Simulation summary

[SevenNet-l3i5 (machine-learned potential)] Y2CrN [R-3m, #166]: shear modulus (Hill average) = 29.41 GPa, Young's modulus (Hill average) = 74.93 GPa, elastic constant C11 = 97.30 GPa, elastic constant C12 = 44.56 GPa, elastic constant C13 = 31.44 GPa, elastic constant C33 = 90.02 GPa
[PET-MAD-S 1.6+D3(BJ) (machine-learned potential)] NaZnCl3 [Cmc21, #36]: shear modulus (Hill average) = 6.43 GPa, Young's modulus (Hill average) = 17.33 GPa, Poisson's ratio (Hill average) = 0.348
[rVV10] In2Ga2STe3 [Pm, #6]: shear modulus (Hill average) = 12.99 GPa, Young's modulus (Hill average) = 32.98 GPa, highest zone-centre vibration of the computed cell = 247.8 cm⁻¹, Poisson's ratio (Hill average) = 0.269
[GGA-PBEsol] K2LuGaO4 [P2/m]: shear modulus (Hill average) = 55.18 GPa, Young's modulus (Hill average) = 140.3 GPa, Poisson's ratio (Hill average) = 0.272, longitudinal speed of sound in a polycrystal = 5.458 km/s, transverse speed of sound in a polycrystal = 3.055 km/s
[GGA-PBEsol] CuAg [Fd-3m]: shear modulus (Hill average) = 48.02 GPa, Young's modulus (Hill average) = 128.9 GPa, elastic constant C11 = 170.8 GPa, elastic constant C12 = 119.4 GPa, elastic constant C44 = 72.88 GPa, Poisson's ratio (Hill average) = 0.343
[MACE-MPA-0 (machine-learned potential)] Fe6Ga3AlV2 [Immm]: shear modulus (Hill average) = 93.65 GPa, Young's modulus (Hill average) = 239.6 GPa, highest zone-centre vibration of the computed cell = 319.8 cm⁻¹, energy of mixing from Fe2GaAl and Fe2GaV in the Fm-3m structure = -4.756 meV/atom, Poisson's ratio (Hill average) = 0.279, longitudinal speed of sound in a polycrystal = 6.280 km/s
[GGA-PBEsol] Ga7P2AsSb4 [R3m, #160]: shear modulus (Hill average) = 34.25 GPa, Young's modulus (Hill average) = 86.26 GPa, elastic constant C11 = 107.8 GPa, elastic constant C12 = 39.02 GPa, elastic constant C13 = 29.80 GPa, elastic constant C33 = 125.0 GPa
[MACE-MPA-0 (machine-learned potential)] B3AlP2Sb2 [P3m1]: shear modulus (Hill average) = 40.13 GPa, Young's modulus (Hill average) = 105.6 GPa, elastic constant C11 = 142.0 GPa, elastic constant C12 = 68.87 GPa, elastic constant C13 = 59.96 GPa, elastic constant C33 = 208.3 GPa